## W2Ir9Pd in #123
r²SCAN results
shortest W–Ir bond length: 2.63 angstrom
first-neighbor distance r(Ir–Ir): 2.70 angstrom
shortest Ir–Pd bond length: 2.74 angstrom

## C8H10KNO6S in #2
r2SCAN+rVV10 results
shortest O–H bond length: 0.97 angstrom
shortest N–H bond length: 1.03 angstrom
shortest C–H bond length: 1.08 angstrom
shortest C–O bond length: 1.24 angstrom
shortest C–N bond length: 1.35 angstrom
first-neighbor distance r(C–C): 1.39 angstrom

## CsRb4P4 in #12
r2SCAN+rVV10 results
first-neighbor distance r(P–P): 2.18 angstrom
shortest Rb–P bond length: 3.43 angstrom
shortest Cs–Rb bond length: 3.71 angstrom

## RbK2TlI4 in P2/m
r2SCAN+rVV10 results
shortest K–I bond length: 3.48 angstrom
shortest Tl–I bond length: 3.53 angstrom
shortest Rb–I bond length: 3.59 angstrom

## Li3CeBi2Se6 in #12
r²SCAN results
shortest Li–Se bond length: 2.73 angstrom
shortest Bi–Se bond length: 2.93 angstrom
shortest Ce–Se bond length: 2.98 angstrom

## Mg2Zn2Ga7 in #12
r²SCAN results
shortest Zn–Ga bond length: 2.48 angstrom
shortest Mg–Ga bond length: 2.82 angstrom

## La8GeSe7 in #225
r2SCAN+rVV10 results
shortest La–Ge bond length: 3.01 angstrom
shortest La–Se bond length: 3.05 angstrom

## N2H9InP2O8 in #43
r²SCAN results
shortest N–H bond length: 1.03 angstrom
shortest H–O bond length: 1.20 angstrom
shortest P–O bond length: 1.52 angstrom
shortest In–O bond length: 2.11 angstrom

## TiCoPdAl in F-43m
r²SCAN results
shortest Co–Al bond length: 2.62 angstrom
shortest Ti–Co bond length: 2.62 angstrom
shortest Ti–Pd bond length: 2.62 angstrom

## C18H13Cl2N3OS in #2
r2SCAN+rVV10 results
shortest C–S bond length: 1.73 angstrom

## PtSi64 in #166
r²SCAN results
first-neighbor distance r(Si–Si): 2.32 angstrom
shortest Pt–Si bond length: 2.40 angstrom

## Zr4PdAg in #123
r²SCAN results
shortest Zr–Pd bond length: 2.90 angstrom
shortest Zr–Ag bond length: 3.02 angstrom